| Compound | Symmetry | System | Method | Remark | Result | experiment |
|---|---|---|---|---|---|---|
| SrCaPb$_{2}$TeS$_{3}$ | Pm | - | HSE06 | - | a-axis lattice constant 7.462 Å; length of lattice vector b 4.296 Å; c lattice constant 7.563 Å; ρ 5.539 g/cm³; ⟨d$_{NN}$⟩ 2.886 Å; interaxial angle β in the conventional cell 108.7 deg | - |
| ZrRu$_{4}$Al$_{3}$ | P4/mmm | - | HSE06 | - | formation energy from the elements -0.9 eV per atom | - |
| TaW3Mo4 | Pmmm | - | HISS | - | DOS near E$_{F}$ (about ±0.2 eV) 0.364 states/eV per atom | - |
| Zr$_{4}$AgCu | I422 | - | EAM (force field) | - | atomic volume 20 Å^3/atom | - |
| Sr2CoZnO2Se2 | P3m1 | - | SevenNet-0 (machine-learned potential) | not the ground state; without LO-TO splitting | maximum zone-center phonon frequency (no LO-TO splitting) 510 cm-1 | - |
| GeBi4Te7 | P-3m1 | -2.4% uniaxial strain along [11-20], other dimensions held | r2SCAN+rVV10 | - | lowest optical-branch frequency at the BZ center (negative for an imaginary mode) 12.22 cm-1 | - |
| PtNi | R$\bar{3}$m | (11$\bar{2}$0)-plane biaxial strain: -0.5% | r2SCAN+rVV10 | - | magnetic moment 0.6 μ_B/atom | unstrained PtNi (disordered, Fm-3m): saturation moment per atom = 0.25 μB (disordered, vibrating sample magnetometer) |
| In2Ga2Se3Te | Cm | +1% biaxial strain in the (100) plane | rVV10 | without LO-TO splitting | maximum zone-center phonon frequency (no LO-TO splitting) 256 cm-1 | - |
| LaTi$_{2}$Si$_{2}$N | I4/mmm | - | r2SCAN | doubtful: the average over energy may be far from the value at the Fermi level itself, and can even change the other way | DOS near E$_{F}$ (about ±0.2 eV) 0.896 states/eV per atom | - |
| BaV$_{2}$PdO$_{8}$ | P$\bar{3}$ | (11$\bar{2}$0)-plane biaxial strain: +2% | SevenNet-l3i5 (machine-learned potential) | - | atomic volume 16 Å^3/atom | - |
| VCrPt$_{4}$ | Pmmm | -3% strain applied along the [010] axis | r2SCAN | doubtful | DOS near E$_{F}$ (about ±0.2 eV) 0.753 states/eV per atom; spin polarization P close to the Fermi level 22.75 %; maximum local spin moment 2.794 Bohr magnetons; E$_{strain}$ 6.619 meV atom⁻¹; uniaxial stress σ (positive in tension) -4.636 GPa | - |
| Ba$_{3}$OS$_{2}$ | P$\bar{3}$m1 | +1.6% strain applied along the [1$\bar{1}$00] axis | MACE-MPA-0 (machine-learned potential) | - | lowest optical-branch frequency at the BZ center (negative for an imaginary mode) -31.78 cm-1 | - |
| TiNb5 | Cmmm | - | HSE06 | - | DOS near E$_{F}$ (about ±0.2 eV) 1.101 states/eV per atom; Hill-averaged shear modulus G$_{H}$ 39.62 GPa; Hill Young's modulus E$_{H}$ 110.3 GPa; Hill-averaged Poisson ratio 0.392; longitudinal sound velocity v$_{l}$ (polycrystalline) 5.264 km/s; v$_{t}$ (polycrystal) 2.223 km/s | - |
| PtAuAg$_{2}$ | P$\bar{6}$m2 | - | HSE06 | - | calculated energy band gap 0.0 eV | - |
| BeAu2SiTe4 | I-4 | - | PET-OMat-S (machine-learned potential) | - | lowest optical-branch frequency at the BZ center (negative for an imaginary mode) 20.77 cm-1 | - |
| Ti4TaV3C4 | R3m | - | SG4 | - | DOS near E$_{F}$ (about ±0.4 eV) 0.812 states/eV per atom | - |
| SiC | C2/m | -2.4% strain applied along the [100] axis | TPSS | - | calculated minimum direct band gap 0.953 eV | unstrained SiC (cubic, F-43m): smallest direct gap = 6.0 eV (300 K) |
| HgGeCl$_{6}$ | R$\bar{3}$ | - | optB88-vdW | - | single-crystal elastic constant C13 24.06 GPa; single-crystal elastic constant C33 63.01 GPa; single-crystal elastic constant C44 6.69 GPa; Hill-averaged Poisson ratio 0.373; longitudinal sound velocity v$_{l}$ (polycrystalline) 3.326 km/s; v$_{t}$ (polycrystal) 1.496 km/s | - |
| Mg$_{3}$Sb$_{2}$ | P$\bar{3}$m1 | - | PBEsol | - | lowest optical-branch frequency at the BZ center (negative for an imaginary mode) 75.15 cm-1 | - |
| Ba4PBiO | I4mm | - | r2SCAN0 | - | calculated minimum direct band gap 2.029 eV | - |
| Sr$_{2}$Hf$_{3}$S$_{8}$ | C2/m | at 6 GPa | PBEsol | without LO-TO splitting | maximum zone-center phonon frequency (no LO-TO splitting) 381 cm-1 | - |
| TaWS3Te | P3m1 | - | HSE06+D3(BJ) | - | formation energy from the elements -0.9 eV per atom | - |
| CaZn$_{3}$O$_{4}$ | P$\bar{4}$m2 | - | PBEsol | - | bulk elastic modulus 125 GPa | - |
| SrZnInGe2 | Imm2 | - | optB88-vdW | - | DOS near E$_{F}$ (about ±0.2 eV) 0.326 states/eV per atom | - |